r²SCAN + one-dimensional multiphonon theory with HSE06 coupling gives a Sc–vacancy defect pair ($\mathrm{Sc_{Hf}}$–$\mathrm{V_{O}}$) in monoclinic hafnium oxide (P2$_1$/c) (on the O site with 3 Hf neighbours at a mean 2.08 Å, net spin 0 μB at charge +1 and 1 μB at charge 0, in a metastable form at charge 0) (remark: from an extrapolated curve; near or past the s-wave limit, so it only shows fast capture; such values missed their lab check badly, and real capture can be far faster) a direct multiphonon capture cross-section at 300 K (electron capture at charge +1) of 4.2e-14 cm².

PBEsol ΔSCF on HSE06 geometries predicts that an O atom (bonded to 3 Hf at 2.02 to 2.07 Å; 3.2 Å from the defect's centre; 3.6 Å into the amorphous HfO2 from the interface) at a Si dangling bond (backed by two Si and one O) with added NH2 (charge 0; 0.4 Å into the amorphous HfO2 from the interface) in a stack of HfO$_2$ on (001) silicon (remark: atoms' shifts narrowly missed their lab check; one small model of the interface) has a core-level O 1s binding-energy shift (relative to the same atom without the defect) of -0.10 eV, an initial-state part of the O 1s shift (relative to the same atom without the defect) of -0.09 eV and a final-state (screening) part of the O 1s shift (relative to the same atom without the defect) of -0.01 eV.